Computed values

Y$_{15}$CuTi$_{15}$WO$_{56}$ (R$\bar{3}$m) / HSE06 / calculated band gap: 1.93 eV